Computed values

Formula; Symmetry; Case; Method; Remark; Result
monoclinic HfO2; -; Ta_Hf-Ca_Hf, charge 0, spin 1/2, about C1 symmetry, nucleus: Ta with 7 O at 1.87 to 2.24 Å, part of the defect, 3.85 Å from the atom with the most spin; DFT-HSE06; "transition-metal guests' couplings missed their lab check; this charge is never the stable one; the PAW potential made test molecules' isotropic parts too large; the isotropic part lacks core polarization; in a test radical the isotropic part was over 25% off the all-electron value"; "smallest-magnitude principal value of the ¹⁸¹Ta hyperfine coupling tensor -0.20 MHz; tantalum-181 hyperfine A-tensor principal value of intermediate magnitude -0.53 MHz; principal ¹⁸¹Ta hyperfine coupling constant (largest in magnitude) -0.55 MHz"
tetragonal GeO2; -; Ru_Ge defect; DFT-HSE06; -; FWHM at room temperature of the luminescence from electron capture by a centre of charge +1 0.61 eV
gas-phase dissociative ionization e⁻ + La(OH)(OEt)2 → La(OEt)2 + OH⁺ + 2 e⁻; -; -; r2SCAN-D4//ωB97X-D3(BJ); not checked against measurements; thermochemical threshold at 0 K 17.96 eV
individual B atom on the (100) surface of Ta; -; -; r2SCAN+rVV10; -; "nearest-neighbor Ta distance at the lowest-energy site 2.29 Å; adatom height at the lowest-energy site, relative to the outermost atom of the clean surface 0.77 Å; Bader charge at the most stable site -1.54 e; adatom local spin magnetic moment, magnitude, by Hirshfeld analysis at the energetically most favourable site 0.00 Bohr magnetons"
hexagonal La2O3; P-3m1, #164; Fe_La defect, overall spin moment 4 μB when the defect charge is -1, 3 μB when it is -2; DFT-HSE06; "it has rearranged away from the named sites; from an extrapolated curve; such values missed their lab check"; relaxation energy in charge state -2, from the equilibrium geometry of charge state -1 1.51 eV
polar orthorhombic HfO2 (space group Pca2_1) with 6.25% of the cations replaced by Y and 6.25% by Nb; -; epitaxially strained to the (001) plane of the polar phase at +2% biaxial strain, in its own lowest-energy orientation, single Hf28Y2Nb2O64 SQS; r2SCAN+rVV10; -; "effective coordination number of oxygen 3.3; mean bond length at O sites 2.135 Å"
am-Ta2O5 with a surface OH concentration of 4.7 per nm²; -; O atom (bonded to Mo) of intact adsorbed MoO2Cl2, surface concentration Γ = 0.79 nm⁻²; PBEsol ΔSCF on r2SCAN+rVV10 geometries; "not checked against measurements; one small patch, and a learned potential made the glass; the surface is metastable, as it has a lower form"; O 1s BE shift (reference: O attached to Mo in MoO2Cl2 vapor) -2.34 eV
hydroxylated (0001)-oriented α-Al2O3 slab with 5.1 singly coordinated and 5.1 bridging OH groups per nm²; -; "C atom (in C9H17N2Zr; bonded to H, 2 C and Zr; one of 5 alike) of the adsorbed product of the step O-H* + ZrCp(NMe2)3 → O-Zr(C5H5)(NMe2)2* + HNMe2, surface concentration Γ = 0.73 nm⁻²"; HSE06 ΔSCF on r2SCAN+rVV10 geometries; "not checked against measurements; the product may have lower forms"; C 1s core-level shift (CLS) vs. C bonded to H, 2 C and Zr in gas-phase ZrCp(NMe2)3 0.80 eV